DFT results

Task: estimate the GGA-PBEsol result for Ba3CdGe4Si (space group Cm).
Answer: average distance between Ba and its 6 nearest neighbours 3.390 Å